| Formula | Space group | Case | Method | Remark | Result |
|---|---|---|---|---|---|
| LaBi2O4I | P4/mmm | substitutional Sn impurity at the Bi site, site fraction 1/8 | r2SCAN meta-GGA | - | lattice parameter along the a axis 4.001 Å; c lattice constant 9.747 Å; mean distance between the dopant and its 4 nearest neighbours 2.155 Å; relative variation of the volume per atom -0.818 % |
| Ni3Al | Pmmn | (100) surface, 8.1 Å film | EAM (force field) | - | surface energy per unit area 1.5 J/m^2 |
| Hf3Ni2Si4 | C2/m | - | r2SCAN meta-GGA | - | volume per atom 15 Å³ per atom |
| HfZrRuRh | F-43m | (110)-oriented surface, d_slab = 4.6 Å | HISS+SOC | - | WF 4.0 eV |
| NaIn2GaI4 | P2/m | neutral Na-on-Ga antisite, 32-atom cell, from the pure elements | PET-OMat-S (machine-learned potential) | - | E_form -1.8 eV |
| HfNb2Si2 | P4/mbm | (100)-oriented surface, d_slab = 3.4 Å | HISS+SOC | - | WF 4.0 eV |
| Cd3SeTe2 | Cc | (010)-oriented surface, d_slab = 13.5 Å | r2SCAN meta-GGA | - | IP 5.6 eV |
| CaSc2Pt3 | P4/mmm | (101) surface, 12.4 Å film | DFT-LDA | doubtful | N(E) within ~0.2 eV of E_F 0.607 states/eV per atom |
| WSi | P4/nmm | (110)-oriented surface, d_slab = 11.2 Å | DFT-LDA | doubtful: it includes the strain energy of another functional's geometry | surface energy per unit area 2.7 J/m^2 |
| Zr2ZnAl | Amm2 | (010) surface, 8.4 Å film | HSE06 hybrid DFT | - | calculated energy band gap 0.0 eV |
| Mg3Pt7 | - | (100) thin film, ~14 Å slab cut parallel to {110} of the cubic parent structure, with Zn occupying the outermost Mg sites | r2SCAN meta-GGA | - | WF 5.0 eV |
| BaNiSi | P4/nmm | (100)-oriented surface, d_slab = 8.0 Å | MACE-MPA-0 (machine-learned potential) | - | surface energy per unit area 0.6 J/m^2 |